Calculated properties

crystal & system & method & remark & result \\
\hline
Cu atom replacing Si at the coincident-lattice interface between tetragonal WSi$_2$(110) and the Si-terminated (111) face of 3C-SiC & solute coverage 1 atom per 0.71 nm², 4:9 coincidence cell, 0.2° rotation, SiC strained -1.7% and -2.5% & RPBE & the same calculation in r2SCAN missed its lab check; an idealized interface, with no sites tried inside the SiC; includes a transfer of charge that parted faces wouldn't have & Rice-Wang change in cleavage work per impurity atom (negative when embrittling), impurity left on the SiC side of the cleaved interface -0.01 eV \\
Ta substituting for Cu at the Σ5 (310)[001] symmetric tilt grain boundary in θ-CuAl$_2$ & one segregated atom for every 0.91 nm² of boundary & RPBE & not checked against measurements; a lower, rearranged form isn't counted; may depend strongly on the coverage & Rice-Wang change in work of separation per solute atom, solute at its most stable site on either fracture surface (negative if embrittling) -0.01 eV \\
interstitial B at the coincidence interface of tetragonal MoSi2(110) with bcc Ta(110) & areal solute density 1/1.06 nm⁻², commensurate 3:7 surface cells, θ = 24.7°, ε(Ta) = 1.4%, -3.1% & RPBE & the same calculation in r2SCAN missed its lab check; an idealized interface, with no sites tried inside the Ta; the conductor would break within itself first & solute-induced change in the work of separation per solute atom in the Rice-Wang model, solute on the Ta side after fracture (negative = embrittling) -0.09 eV \\
Ta solute at the Σ9(221)[1$\bar{1}$0] STGB in fcc Rh & one segregated atom for every 0.87 nm² of boundary & r²SCAN & only its sign was checked against measurements; the host has moments that may be an artifact & Rice-Wang change in work of separation per solute atom, solute at its most stable site on either fracture surface (negative if embrittling) -0.22 eV; change in work of separation per unit area (solute at its most stable site on either fracture surface) -0.04 J/m^2 \\
interfacial Co at coincident Mo(110)/Ru(0001) & areal solute density 1/1.05 nm⁻², commensurate 15:16 surface cells, θ = 24.7°, ε(Ru) = 3%, 0.9% & PBEsol & the same calculation in r2SCAN missed its lab check; an idealized interface, with no sites tried inside the Ru & solute-induced change in the work of separation per solute atom in the Rice-Wang model, solute on the Ru side after fracture (negative = embrittling) 0.82 eV \\
Mn at the hcp Ru Σ13 (31$\bar{4}$0)[0001] symmetric tilt boundary & one segregated atom for every 0.83 nm² of boundary & r²SCAN & only its sign was checked against measurements; the host has moments that may be an artifact & free-surface minus interface segregation energy per solute atom (Rice-Wang, negative = embrittling), with the solute at its as-cleaved surface site -0.46 eV; change in the Griffith work of interfacial separation due to the solute (solute left at the site where cleavage finds it) -0.09 J/m^2 \\
Al-doped Ru(0001)/bilayer graphene coincidence interface & solute density one per 0.82 nm², 13:16 coincidence cell, 13.9° rotation, graphene strained by -1% and -1% & r²SCAN+rVV10 & the same calculation in r2SCAN missed its lab check; an idealized interface, with no sites tried inside the graphene & solute-induced change in the work of separation per solute atom in the Rice-Wang model, solute on the Ru side after fracture (negative = embrittling) -0.25 eV; ΔW$_{sep}$ (solute on the Ru fracture surface) -0.05 J/m^2 \\
P_Sc at the CSL interface between Al$_3$Sc(111) and 3C-SiC(111) with Si termination of the 3C-SiC & solute coverage 1 atom per 1.16 nm², 4:13 coincidence cell, 13.9° rotation, SiC strained 4.1% and 4.1% & PBEsol & the same calculation in r2SCAN missed its lab check; an idealized interface, with no sites tried inside the SiC; the conductor would break within itself first; includes a transfer of charge that parted faces wouldn't have & Rice-Wang change in cleavage work per impurity atom (negative when embrittling), impurity left on the SiC side of the cleaved interface -0.23 eV \\
Ti at a Hf site in the (110) twin boundary of the monoclinic HfO$_2$ polymorph & q = 0, 1 solute atom per 1.15 nm² & DD-PBE0 & not checked against measurements; the cut leaves faces that lie above the crystal's plain ones & Rice-Wang change in work of separation per solute atom, solute at its most stable site on either fracture surface (negative if embrittling) -0.48 eV \\
Sb substituting for Si at the coincidence interface of tetragonal MoSi2(110) with N-terminated TiN(111) & one solute atom per 0.71 nm², matched at 4:9 surface cells, rotated by 0.1°, TiN strained by 0.9% and 0.6% & PBEsol & the same calculation in r2SCAN missed its lab check; an idealized interface, with no sites tried inside the TiN; the fracture surfaces are metastable & Rice-Wang change in cleavage work per impurity atom (negative when embrittling), impurity left on the TiN side of the cleaved interface -0.17 eV \\
Ca solute at the bcc Mo Σ5 (001) twist grain boundary & one segregated atom for every 0.99 nm² of boundary & PBEsol & only its sign in r2SCAN was checked against measurements & free-surface minus interface segregation energy per solute atom (Rice-Wang, negative = embrittling), with the solute at its as-cleaved surface site -2.85 eV \\
interstitial oxygen at the coincidence interface joining Si-terminated CoSi$_2$(111) and N-terminated WC-type TaN(0001) & solute coverage 1 atom per 0.86 nm², 7:12 coincidence cell, 10.9° rotation, TaN strained -2.2% and -2.2% & PBEsol & the same calculation in r2SCAN missed its lab check; an idealized interface, with no sites tried inside the TaN; a lower structure may exist; the clean interface may be only metastable; the fracture surfaces are metastable; a lower, rearranged form isn't counted; the conductor would break within itself first & Rice-Wang change in cleavage work per impurity atom (negative when embrittling), impurity left on the CoSi$_2$ side of the cleaved interface 0.16 eV \\
S on the Ir site at the coincidence interface between IrAl(110) and Ta-terminated TaN(0001) in the WC structure & solute coverage 1 atom per 1.14 nm², 9:16 coincidence cell, 5.9° rotation, TaN strained -0.4% and -4.2% & RPBE & the same calculation in r2SCAN missed its lab check; an idealized interface, with no sites tried inside the TaN; the conductor would break within itself first & Rice-Wang change in cleavage work per impurity atom (negative when embrittling), impurity left on the TaN side of the cleaved interface -3.60 eV \\
interstitial B at the coincidence interface of B20 CoSi(001) with Ru(0001) & one solute atom per 0.96 nm², matched at 5:15 surface cells, rotated by 11.6°, Ru strained by 2.5% and -1.4% & PBEsol & the same calculation in r2SCAN missed its lab check; an idealized interface, with no sites tried inside the Ru; the interface was relaxed in a higher electronic state; the conductor would break within itself first & Rice-Wang change in cleavage work per impurity atom (negative when embrittling), impurity left on the CoSi side of the cleaved interface 0.85 eV \\
B solute atom at the Σ9 (221) symmetric tilt grain boundary about the [1$\bar{1}$0] axis in body-centred cubic W & one segregated atom for every 0.90 nm² of boundary & PBEsol & only its sign in r2SCAN was checked against measurements & Rice-Wang change in work of separation per solute atom, solute at its most stable site on either fracture surface (negative if embrittling) 0.82 eV \\
Σ5 (310)[001] symmetric tilt coincidence-site-lattice boundary in CsCl-type RhAl with Ta occupying the Al site & one segregated atom for every 0.84 nm² of boundary & PBEsol & not checked against measurements & Rice-Wang change in work of separation per solute atom, solute at its most stable site on either fracture surface (negative if embrittling) -0.07 eV \\
interfacial Mn at coincident Mo(110)/Ti(0001) & areal solute density 1/1.05 nm⁻², commensurate 15:14 surface cells, θ = 0.4°, ε(Ti) = 1.4%, -0.6% & PBEsol & the same calculation in r2SCAN missed its lab check; an idealized interface, with no sites tried inside the Ti; the partner has distorted & solute-induced change in the work of separation per solute atom in the Rice-Wang model, solute on the Mo side after fracture (negative = embrittling) 1.54 eV \\
sigma-5 (210)[001] symmetric tilt grain boundary in fcc Au with S impurity & one segregated atom for every 0.76 nm² of boundary & RPBE & only its sign in r2SCAN was checked against measurements & free-surface minus interface segregation energy per solute atom (Rice-Wang, negative = embrittling), with the solute at its as-cleaved surface site -1.13 eV \\
Ti at a Si site of the [001] Σ5 (310) symmetric tilt grain boundary in C1 (CaF2-type) CoSi$_2$ & one segregated atom for every 0.89 nm² of boundary & RPBE & not checked against measurements; the host has moments that may be an artifact; the fracture surfaces are metastable & free-surface minus interface segregation energy per solute atom (Rice-Wang, negative = embrittling), with the solute at its as-cleaved surface site 0.51 eV \\
silicon at the Σ5 (310)[001] symmetric tilt grain boundary in bcc tantalum & one segregated atom for every 1.04 nm² of boundary & PBEsol & only its sign in r2SCAN was checked against measurements; the cut leaves faces that lie above the crystal's plain ones & Rice-Wang change in work of separation per solute atom, solute at its most stable site on either fracture surface (negative if embrittling) -0.55 eV \\
Cl substituting for Ti at the coincidence interface of C54 TiSi2(001) with N-terminated TiN(111) & one solute atom per 1.38 nm², matched at 7:19 surface cells, rotated by 4.2°, TiN strained by -3.1% and -3.6%, with a the shortest axis and c the longest & RPBE & the same calculation in r2SCAN missed its lab check; an idealized interface, with no sites tried inside the TiN; the fracture surfaces are metastable; a lower, rearranged form isn't counted; may depend strongly on the coverage; the conductor would break within itself first & Rice-Wang change in cleavage work per impurity atom (negative when embrittling), impurity left on the TiSi$_2$ side of the cleaved interface -4.55 eV \\
Sb substituting for Si at the metastable form of the coincidence interface of Si-terminated NiSi2(111) with N-terminated TiN(111) & solute coverage 1 atom per 0.88 nm², 7:12 coincidence cell, 10.9° rotation, TiN strained -2.8% and -2.8% & RPBE & the same calculation in r2SCAN missed its lab check; an idealized interface, with no sites tried inside the TiN; the clean interface may be only metastable; the fracture surfaces are metastable; the conductor would break within itself first & Rice-Wang change in cleavage work per impurity atom (negative when embrittling), impurity left on the NiSi$_2$ side of the cleaved interface -1.63 eV \\
Σ5 (210)[001] symmetric tilt coincidence-site-lattice boundary in CsCl-type NiAl with Cu occupying the Al site & one segregated atom for every 0.73 nm² of boundary & PBEsol & not checked against measurements & free-surface minus interface segregation energy per solute atom (Rice-Wang, negative = embrittling), with the solute at its as-cleaved surface site 0.35 eV \\
W at the Cu(111)/3C-SiC(111) coincidence interface with Si-terminated SiC & solute coverage 1 atom per 0.72 nm², 13:9 coincidence cell, 13.9° rotation, SiC strained -1.4% and -1.4% & PBEsol & the same calculation in r2SCAN missed its lab check; an idealized interface, with no sites tried inside the SiC; the conductor would break within itself first; includes a transfer of charge that parted faces wouldn't have & Rice-Wang change in cleavage work per impurity atom (negative when embrittling), impurity left on the SiC side of the cleaved interface 1.58 eV \\